Calculated properties

Si0.5Ge0.5(100)-(2×1), with one H on each dimer atom, etch step (*Ge)2SiF2 + HF(g) + H2O(g) → (*Ge)SiF3 + *GeH + H2O(g) (HF breaking the Si-Ge back bond, with H2O as the proton's relay; once the site has reacted with 1 HF), at a site where one Si atom starts bonded to F at 1.60, F at 1.60, Ge at 2.37, Ge at 2.37 Å, 1.22 nm² cell by HSE06-D3(BJ)//r2SCAN+rVV10 (remark: not checked against measurements; one random arrangement of the alloy) → co-adsorption energy of both molecules before reaction (negative if bound) -0.75 eV, reaction energy (from the separated reactants to the separated products) -0.94 eV, reaction energy (from the separated reactants to the adsorbed products, before desorption) -1.03 eV, desorption energy of the gaseous product 0.10 eV
α-cristobalite SiO2(101) with 4.9 single silanols per nm², reaction O-Sn(NMe2)3* + H2O + H2O → O-Sn(NMe2)2(OH)* + HNMe2 + H2O (co-reactant's ligand exchange; following O-H* + Sn(NMe2)4 → O-Sn(NMe2)3* + HNMe2; the grafted Sn is bonded to one O of the surface), 1.63 nm² cell by r2SCAN+rVV10 (remark: not checked against measurements) → co-adsorption energy of both molecules before reaction (negative if bound) -1.25 eV, reaction energy (from the separated reactants to the separated products) -0.23 eV, reaction energy (from the separated reactants to the separated products, at the best site found) -0.32 eV, reaction energy (from the separated reactants to the adsorbed products, before desorption) -1.73 eV, desorption energy of both gaseous products 1.49 eV
H/Si(110) at a coverage of one H on every top-layer Si atom, etch step (*Si)SiF3 + HF(g) + NH3(g) → *SiH + NH3(g) + SiF4(g) (HF breaking the last Si-Si back bond, with NH3 as the proton's relay; once the site has reacted with 2 HF), lateral cell size: 1.25 nm² by HSE06-D3(BJ)//r2SCAN+rVV10 with a ωB97M-V cluster correction (remark: not checked against measurements) → co-adsorption energy of both molecules before reaction (negative if bound) -0.83 eV
β-Si3N4(0001) slab capped with 6.0 OH/nm² and 6.0 NH/nm², etch step (*N)SiF3 + HF(g) + H2O(g) → *NH + H2O(g) + SiF4(g) (HF breaking the last Si-N back bond, with H2O as the proton's relay; once the site has reacted with 2 HF), lateral cell size: 1.50 nm² by HSE06-D3(BJ)//r2SCAN+rVV10 with a CCSD(T) cluster correction (remark: not checked against measurements; the surface is metastable, as it has a lower form) → co-adsorption energy of both molecules before reaction (negative if bound) -1.06 eV, reaction energy (from the separated reactants to the separated products) -0.86 eV, reaction energy (from the separated reactants to the adsorbed products, before desorption) -1.69 eV, desorption energy of both gaseous products 0.82 eV